Calculated properties

Compound	System	Theory	Remark	Result
P63mc phase of AlN incorporating 1.3×10²¹ Te atoms per cm³ in place of 2.78% of its N atoms	periodic array of neutral dopants, at the undoped r2SCAN lattice, site symmetry m, no spin-orbit coupling	TASK on r²SCAN geometries	not checked against measurements; the valence band edge is ill-defined	theoretical average minority-spin in-gap impurity band energy relative to the VBM 0.60 eV; theoretical lowest energy of the in-gap impurity band in the minority-spin channel with respect to the valence band edge 0.21 eV; theoretical in-gap impurity band (IB) upper edge for minority spin (VBM = 0) 1.07 eV; occupation of the minority-spin impurity band in the band gap 100 %; percentage tellurium character of the dopant-induced in-gap band in the minority spin channel 41 %; in-gap IB weight on the NN atoms of Te (minority spin, ↓) 7 %
Be-doped 3C-SiC (F-43m) with 3.12% of the Si sites substituted (1.5×10²¹ cm⁻³)	periodic array of neutral dopants, at the undoped r2SCAN lattice, site symmetry 3m, no spin-orbit coupling	LAK on r²SCAN geometries	not checked against measurements; another form is close in energy, and other methods may prefer it	theoretical average minority-spin in-gap impurity band energy relative to the VBM 0.77 eV; theoretical lowest energy of the in-gap impurity band in the minority-spin channel with respect to the valence band edge 0.52 eV; theoretical in-gap impurity band (IB) upper edge for minority spin (VBM = 0) 0.95 eV; occupation of the minority-spin impurity band in the band gap 0.0 %; percentage beryllium character of the dopant-induced in-gap band in the minority spin channel 7 %; in-gap IB weight on the NN atoms of Be (minority spin, ↓) 49 %
P6_3mc AlN with a substitutional Te_N concentration of 6.7×10²⁰ cm⁻³ (1.39% of N sites)	periodic array of neutral dopants, at the undoped r2SCAN lattice, site symmetry m, no spin-orbit coupling	LAK on r²SCAN geometries	not checked against measurements	theoretical average minority-spin in-gap impurity band energy relative to the VBM 0.70 eV; theoretical lowest energy of the in-gap impurity band in the minority-spin channel with respect to the valence band edge 0.48 eV; theoretical in-gap impurity band (IB) upper edge for minority spin (VBM = 0) 0.93 eV; occupation of the minority-spin impurity band in the band gap 100 %; percentage tellurium character of the dopant-induced in-gap band in the minority spin channel 39 %; in-gap IB weight on the NN atoms of Te (minority spin, ↓) 7 %
monoclinic β-Ga<sub>2</sub>O<sub>3</sub> (C2/m) with 8.33% of the Ga atoms replaced by Pb (3.2×10²¹ cm⁻³)	periodic array of neutral dopants, site beside 6 O, at the undoped r2SCAN lattice, site symmetry m, no spin-orbit coupling	LAK on r²SCAN geometries	not checked against measurements; its carriers are neither clearly free nor bound	theoretical average minority-spin in-gap impurity band energy relative to the VBM 3.14 eV; theoretical lowest energy of the in-gap impurity band in the minority-spin channel with respect to the valence band edge 2.34 eV; theoretical in-gap impurity band (IB) upper edge for minority spin (VBM = 0) 3.39 eV; occupation of the minority-spin impurity band in the band gap 2 %; percentage lead character of the dopant-induced in-gap band in the minority spin channel 39 %; in-gap IB weight on the NN atoms of Pb (minority spin, ↓) 48 %
Tl-substituted 3C-SiC (F-43m, 1.56% of the Si sublattice, dopant concentration 7.6×10²⁰ cm⁻³)	periodic array of neutral dopants, at the undoped r2SCAN lattice, no spin-orbit coupling	DFT (r2SCAN)	not checked against measurements; its carriers are neither clearly free nor bound; the valence band edge is ill-defined	theoretical average minority-spin in-gap impurity band energy relative to the VBM 0.27 eV; theoretical lowest energy of the in-gap impurity band in the minority-spin channel with respect to the valence band edge 0.14 eV; theoretical in-gap impurity band (IB) upper edge for minority spin (VBM = 0) 0.37 eV; occupation of the minority-spin impurity band in the band gap 52 %; percentage thallium character of the dopant-induced in-gap band in the minority spin channel 14 %; in-gap IB weight on the NN atoms of Tl (minority spin, ↓) 31 %
4H-SiC (P63mc) with V on 2.78% of the Si sites (1.3×10²¹ cm⁻³)	periodic array of neutral dopants, site beside 4 C (quasi-cubic), at the undoped r2SCAN lattice, site symmetry m, no spin-orbit coupling	LAK on r²SCAN geometries	not checked against measurements; another form is close in energy, and other methods may prefer it	theoretical average minority-spin in-gap impurity band energy relative to the VBM 2.76 eV; theoretical lowest energy of the in-gap impurity band in the minority-spin channel with respect to the valence band edge 2.64 eV; theoretical in-gap impurity band (IB) upper edge for minority spin (VBM = 0) 2.84 eV; occupation of the minority-spin impurity band in the band gap 0.0 %; percentage vanadium character of the dopant-induced in-gap band in the minority spin channel 85 %; in-gap IB weight on the NN atoms of V (minority spin, ↓) 2 %
Tl-doped 3C-SiC (F-43m) with 3.12% of the Si sites substituted (1.5×10²¹ cm⁻³)	periodic array of neutral dopants, at the undoped r2SCAN lattice, no spin-orbit coupling	LAK on r²SCAN geometries	not checked against measurements; its carriers are neither clearly free nor bound; the valence band edge is ill-defined	theoretical average minority-spin in-gap impurity band energy relative to the VBM 0.32 eV; theoretical lowest energy of the in-gap impurity band in the minority-spin channel with respect to the valence band edge 0.20 eV; theoretical in-gap impurity band (IB) upper edge for minority spin (VBM = 0) 0.45 eV; occupation of the minority-spin impurity band in the band gap 51 %; percentage thallium character of the dopant-induced in-gap band in the minority spin channel 15 %; in-gap IB weight on the NN atoms of Tl (minority spin, ↓) 33 %
P63mc phase of ZnO incorporating 1.2×10²¹ Re atoms per cm³ in place of 2.78% of its Zn atoms	periodic array of neutral dopants, at the undoped r2SCAN lattice, site symmetry 1, no spin-orbit coupling	HSE06 on r²SCAN geometries	not checked against measurements; another form is close in energy, and other methods may prefer it	theoretical average minority-spin in-gap impurity band energy relative to the VBM 1.98 eV; theoretical lowest energy of the in-gap impurity band in the minority-spin channel with respect to the valence band edge 1.64 eV; theoretical in-gap impurity band (IB) upper edge for minority spin (VBM = 0) 2.11 eV; occupation of the minority-spin impurity band in the band gap 100 %; percentage rhenium character of the dopant-induced in-gap band in the minority spin channel 30 %; in-gap IB weight on the NN atoms of Re (minority spin, ↓) 17 %